DFT results

1. molybdenum (Im$\bar{3}$m), fully relaxed (110)[001] shear deformation: r²SCAN (remark: not checked against measurements) engineering shear strain γ at the ideal shear strength 31.5 %
2. AlCl3 adsorbed on bare amorphous InGaZnO4, coverage 0.86 per nm², intact: r²SCAN+rVV10 (remark: one small patch, and a learned potential made the glass) energy cost of deforming the surface to its adsorbed geometry 1.14 eV, adsorbate distortion energy 2.98 eV, interaction energy between the distorted adsorbate and distorted surface -8.03 eV, nonlocal vdW term of the adsorption energy -0.45 eV, ΔZPE_ads 0.04 eV, ω$_{max}$ of the adsorbate (harmonic) 601 cm-1
3. acid hydrolysis of the Si–N bond in the silicon nitride cluster model Si(OH)$_{3}$-NH$_{2}$ by H$_{3}$O⁺ in aqueous solution, associative pathway, 4 additional explicit waters, etchant concentration 1 mol/L: LC-ωPBE-D3(BJ)/SMD//B3LYP-D4 (remark: this method missed its lab check; the change with temperature is unreliable; ωB97M-V's Si-N barriers are far below those from measured etch rates) log₁₀(k$_{TST}$/s⁻¹) per bond (80 °C, [etchant] = 1 M) 8.3, log₁₀(k$_{TST}$/s⁻¹) per bond (160 °C, [etchant] = 1 M) 8.7
4. Al-terminated θ-CuAl2(110) / 7 atomic planes of Ti-terminated rock-salt TiN(111) / Al-terminated θ-CuAl2(110) junction, films in order from the bottom, supercell of 7/19/7 surface cells, strained ≤ 1.8% to match, close-packed rows of each film at 10° then 10° to those of the film below: RPBE (remark: the same calculation in r2SCAN missed its lab check; an idealized interface) adhesion work between TiN and the top CuAl$_{2}$ 2.61 J m⁻²